Q: What does SCAN give for trigonal Hf₂PtSe₆ [P-3m1, trigonal]?
A: The calculated energy gap is 0.4 eV.

Q: What does DFT (r2SCAN) give for orthorhombic V₅Mg [Cmmm, orthorhombic]?
A: The calculated energy gap is 0.0 eV.

Task: estimate the TPSSh result for AlGa2PAs2 [I-4m2] (+3% uniaxial strain along [100], other dimensions held).
Answer: calculated energy gap 1.8 eV

Task: estimate the DFT-PBEsol result for Co3InAl2 [P4/mmm].
Answer: incompressibility 177 GPa

Q: What does hybrid DFT (HSE06) give for monoclinic ordered Hf₀.₅Ti₀.₅O₂ [P2₁/m, monoclinic] (cell parameters taken from HfSnO₄)?
A: The calculated minimum direct band gap is 4.506 eV.

Q: What does Hartree-Fock give for monoclinic ordered Cs₁.₅K₀.₅AuBi [Pm, monoclinic]?
A: The ΔE_mix vs. Cmcm Cs₂AuBi and Cmcm K₂AuBi is 10.93 meV/atom.

Task: estimate the DFT-PBEsol result for trigonal Cs₂SrMnBr₆ [P-3m1, trigonal].
Answer: net magnetic moment μ 0.5 μB per atom

Task: estimate the DFT-PBEsol result for Zr4CdSiC2 [P-6m2] (on the lattice of Zr4InSiC2).
Answer: ρph(300 K) in the ab plane 36.02 μΩ·cm, phonon contribution to the c-axis resistivity at 300 K 245.0 μΩ·cm, λep 0.645 and electronic mean free path at T = 300 K 4.088 nm